tetragonal PbTiO3(001) thin film (space group P4mm) with platinum (001) top and bottom electrodes shorted together, 13 cation planes thick, ending in TiO2, fcc Pt strained to fit the film, abrupt single-domain model by PBEsol with a finer k-mesh on r2SCAN+rVV10 geometries (remark: the same calculation in r2SCAN+rVV10 missed its lab check; a band edge is near the Fermi level in r2SCAN+rVV10, so carriers may spill into the film; includes any change in the interface's bonding) → n-type Schottky barrier for P away from the electrode relative to P toward it 0.54 eV
amorphous SiO2 with 4.1 OH per nm², (cyclopentadienyl)tris(dimethylamido)hafnium adsorbed on a full inhibitor layer of butylphosphonic acid (bound by BuPO3H2 + OH* → PC4H10O3* + H2O; 3.4 per nm²), 1.45 nm² cell by transition-state theory on r2SCAN+rVV10 (remark: not checked against measurements; one patch of a glass that a learned potential made; the slab has a lower form; with estimated vibrations) → decadic logarithm of the molecular desorption rate constant in s⁻¹ at 150 °C 12.1